Computed values

zinc-blende BP (space group F-43m), Ir on B's site
functional: DD-RSH-CAM
remark: spin-orbit coupling matters here, and is left out; less sure for a partly filled d or f shell; a charge may not be stable
transition level above valence band (0/-1): 1.87 eV
transition level below conduction band (0/-1): 0.09 eV

tausonite (strontium titanium oxide), molybdenum on the strontium site
functional: r2SCAN with HSE06 band edges
remark: less sure for a partly filled d or f shell; the host's gap is unsure
transition level above valence band (+2/+1): 2.85 eV
transition level below conduction band (+2/+1): 0.48 eV

4H-silicon carbide, fluorine in an interstitial position adjacent to a silicon-on-carbon antisite defect, cubic-like C lattice site (k), N↑ − N↓ = 1 at charge +2 and 0 at charge +1 (moments in μB), local-minimum but not lowest-energy structure at charge +2
functional: HSE06 hybrid DFT
remark: one charge is never the lowest (negative U)
transition level above valence band (+2/+1): 0.10 eV
transition level below conduction band (+2/+1): 3.04 eV

excess La atom in non-crystalline GeO2, average of the lowest-energy sites of the cells
functional: HSE06 on r2SCAN geometries
remark: not checked against measurements; a learned potential made the glass; charge or spin leaves the guest in some cells
transition level above valence band (+1/0): 4.78 eV

alpha-quartz silicon dioxide, fluorine on the oxygen site adjacent to carbon on the silicon site, net spin moment: 0 μB for charge +1, 1 μB for charge 0, metastable defect configuration for charge 0
functional: HISS
remark: this method missed its lab check
transition level above valence band (+1/0): 5.82 eV
transition level below conduction band (+1/0): 3.16 eV

Mg3CdTe4 (space group P-43m, #215), palladium in an interstitial position, ordered phase of the alloy
functional: DD-RSH-CAM
remark: a lower state may be missing; spin-orbit coupling matters here, and is left out; less sure for a partly filled d or f shell; this method missed its lab check
transition level above valence band (+1/0): 0.83 eV
transition level below conduction band (+1/0): 2.52 eV

Ga7AlAs8 (space group F-43m, #216), phosphorus in an interstitial position, ordered phase of the alloy
functional: r2SCAN with HSE06 band edges
remark: a lower state may be missing; spin-orbit coupling matters here, and is left out; a charge may not be stable
transition level above valence band (+1/0): 0.72 eV
transition level below conduction band (+1/0): 0.77 eV
transition level above valence band (0/-1): 0.85 eV
transition level below conduction band (0/-1): 0.63 eV

Sn-substitutional Al in freestanding ML SnO
functional: HSE06 hybrid DFT
remark: the same atoms are lower as another defect; such values missed their lab check
transition level above valence band (0/-1): 2.77 eV
transition level below conduction band (0/-1): 1.22 eV
transition level relative to the vacuum level (0/-1): -3.33 eV

sphalerite zinc(II) selenide, arsenic on the selenium site, lowest-energy configuration for each charge state
functional: r2SCAN meta-GGA
remark: the spin is unsure; one charge would lose its carrier to a band; not checked against measurements
transition level above valence band (+1/0): -0.35 eV
pressure coefficient of the transition level's height above the valence band (+1/0): -110 meV/GPa
pressure coefficient of the transition level's depth below the conduction band (+1/0): 176 meV/GPa

clausthalite (lead(II) selenide), arsenic on the lead site
functional: r2SCAN+rVV10 with HSE06 band edges + a hydrogenic model with r2SCAN's band mass
remark: spin-orbit coupling matters here, and is left out; this method missed its lab check
transition level above valence band (+1/0): 0.72 eV
transition level below conduction band (+1/0): 0.00 eV

sapphire (aluminium oxide), platinum on the aluminum site
functional: r2SCAN with HSE06 band edges
remark: spin-orbit coupling matters here, and is left out; less sure for a partly filled d or f shell; an unsure finite-size correction; the host's gap may be too narrow
transition level above valence band (-3/-5): 7.59 eV
transition level below conduction band (-3/-5): 0.52 eV

zinc-blende indium(III) phosphide (space group F-43m, #216), arsenic on the indium site, N↑ − N↓ equivalent to 0 μB at q = +2 and 1 μB at q = +1
functional: r2SCAN meta-GGA
remark: this method missed its lab check
transition level above valence band (+2/+1): 0.32 eV
transition level below conduction band (+2/+1): 0.71 eV